First-principles data

amorphous SiO2 with 4.1 OH per nm², reaction Co(CO)3(NO) → Co(CO)2(NO)* + CO at a full inhibitor layer of (dimethylamino)trimethylsilane (bound by SiMe3(NMe2) + H* → SiC3H9* + C2H7N; 2.8 per nm²), less one molecule per cell,, 1.45 nm² cell, gas at 10 Pa by transition-state theory on ωB97M-V//r2SCAN+rVV10 (remark: not checked against measurements; from a constrained structure, not a true saddle; its electronic state is in doubt; one patch of a glass that a learned potential made; the slab has a lower form; with estimated vibrations) → Arrhenius activation energy of the reaction from the adsorbed state (250 °C) 1.15 eV, log10 of the rate constant of the reaction from the adsorbed state in s⁻¹ (250 °C) 2.5, log10 of the reverse rate constant in s⁻¹ (250 °C) 10.2, log10 of the reaction probability per collision (250 °C) -9.4
β-Si3N4(0001) with 6.0 OH and 6.0 NH per nm², carrying the product of O-H* + Mo(NtBu)2(NMe2)2 → O-Mo(NtBu)2(NMe2)* + HNMe2, reaction Mo(NtBu)2(NMe2)* + H2 → MoH(NtBu)2* + HNMe2, 1.50 nm² cell, gas at 10 Pa by transition-state theory on HSE06-D3(BJ)//r2SCAN+rVV10 (remark: not checked against measurements; the adsorbed and transition states count from slightly different forms of the surface; the precursor's own reaction is doubtful; the reference surface relaxed to a lower form; the slab has a lower form) → Arrhenius activation energy of the reaction from the adsorbed state (250 °C) 1.50 eV, log10 of the rate constant of the reaction from the adsorbed state in s⁻¹ (250 °C) -4.0
pristine (100) surface of TiN, reaction [C8H17O3P]H* + MoO2Cl2 → [C8H17O3P]MoOCl2(OH)* at a full inhibitor layer of octylphosphonic acid (bound by OctPO3H2 → PC8H18O3* + ½ H2; 5.0 per nm²), supercell area 1.78 nm², p_gas = 10 Pa by transition-state theory on r2SCAN+rVV10 (remark: not checked against measurements; from a constrained structure, not a true saddle; the top may be a constrained point on the way into the layer; the top may be too high; with estimated vibrations) → Arrhenius activation energy of the reaction from the adsorbed state (400 °C) 0.24 eV, log10 of the prefactor of the reaction from the adsorbed state in s⁻¹ (400 °C) 12.0, log10 of the rate constant of the reaction from the adsorbed state in s⁻¹ (400 °C) 10.1, log10 of the reverse rate constant in s⁻¹ (400 °C) 0.5, log10 of the forward rate per site in s⁻¹, ignoring the reverse reaction (400 °C) 1.1
amorphous HfO2 surface with an OH density of 6.7 nm⁻², reaction HfCl4 → HfCl3* + Cl* at a full inhibitor layer of 1,2,4-triazole (bound by triazole + OH* → C2H2N3* + H2O; 4.2 per nm²), less one molecule per cell,, supercell area 1.19 nm², p_gas = 10 Pa by transition-state theory on HSE06-D3(BJ)//r2SCAN+rVV10 (remark: not checked against measurements; an unconfirmed saddle; one patch of a glass that a learned potential made; with estimated vibrations) → Arrhenius activation energy of the reaction from the adsorbed state (250 °C) 1.07 eV, log10 of the rate constant of the reaction from the adsorbed state in s⁻¹ (250 °C) 2.5, log10 of the reverse rate constant in s⁻¹ (250 °C) 2.0, log10 of the forward rate per site in s⁻¹, ignoring the reverse reaction (250 °C) 2.4
W (110), bare, reaction Hf(MeCp)2Me(OMe) → C14H19HfO* + H* (by C-H scission; Hf(MeCp)2Me(OMe) = methoxo(methyl)bis(methylcyclopentadienyl)hafnium) at a full inhibitor layer of aniline (bound by aniline → C6H6N* + ½ H2; 2.7 per nm²), supercell area 1.48 nm², p_gas = 10 Pa by transition-state theory on optB88-vdW//r2SCAN+rVV10 (remark: not checked against measurements; with estimated vibrations) → Arrhenius activation energy of the reaction from the adsorbed state (250 °C) 0.88 eV, log10 of the rate constant of the reaction from the adsorbed state in s⁻¹ (250 °C) 2.2, log10 of the reverse rate constant in s⁻¹ (250 °C) 4.6, log10 of the reaction probability per collision (250 °C) -6.2
Cu (111), bare, reaction CoCp(CO)2 → Co(C5H5)(CO)* + CO* (CoCp(CO)2 = dicarbonyl(cyclopentadienyl)cobalt) at a full inhibitor layer of acetylacetone (enol) (bound by Hacac → C5H7O2* + ½ H2; 2.7 per nm²), supercell area 1.48 nm², p_gas = 10 Pa by transition-state theory on r2SCAN+rVV10 (remark: not checked against measurements; a higher saddle may lie on the way; the inhibitors move aside, over an unknown barrier; with estimated vibrations) → Arrhenius activation energy of the reaction from the adsorbed state (250 °C) 0.25 eV, log10 of the prefactor of the reaction from the adsorbed state in s⁻¹ (250 °C) 13.1, log10 of the rate constant of the reaction from the adsorbed state in s⁻¹ (250 °C) 10.7, log10 of the reverse rate constant in s⁻¹ (250 °C) 8.9, log10 of the forward rate per site in s⁻¹, ignoring the reverse reaction (250 °C) 4.0
Ru (0001), bare, reaction [C8H17O3P]H* + HfCp(NMe2)3 → [C8H17O3P]Hf(C5H5)(NMe2)2* + HNMe2 (HfCp(NMe2)3 = (cyclopentadienyl)tris(dimethylamido)hafnium) at a full inhibitor layer of octylphosphonic acid (bound by OctPO3H2 → PC8H18O3* + ½ H2; 5.7 per nm²), less one molecule per cell,, supercell area 1.57 nm², p_gas = 10 Pa by transition-state theory on r2SCAN+rVV10 (remark: not checked against measurements; from a constrained structure, not a true saddle; the reference layer relaxed to a lower form; with estimated vibrations) → Arrhenius activation energy of the reaction from the adsorbed state (250 °C) 6.43 eV, log10 of the prefactor of the reaction from the adsorbed state in s⁻¹ (250 °C) 8.4, log10 of the rate constant of the reaction from the adsorbed state in s⁻¹ (250 °C) -53.6, log10 of the reaction probability per collision (250 °C) -66.7